We ran DFT (PBEsol) on monoclinic ordered Bi<sub>2</sub>Mo<sub>0.5</sub>W<sub>0.5</sub>O<sub>6</sub> [#8] (remark: doubtful) and found that its harmonic average of the effective mass of holes over crystal directions is 2.006 mₑ.
We ran BLYP on orthorhombic CsCNSe [#62] (remark: doubtful) and found that its harmonic average of the effective mass of holes over crystal directions is 3.316 mₑ.
We ran DFT (r2SCAN) on monoclinic Ga<sub>5</sub>ScN<sub>6</sub> [#12] and found that its harmonic average of the effective mass of holes over crystal directions is 0.609 mₑ.
When monoclinic ordered CdTe<sub>0.5</sub>S<sub>0.25</sub>Se<sub>0.25</sub> [#8] is calculated with LAK, the harmonic average of the effective mass of holes over crystal directions is 0.335 mₑ.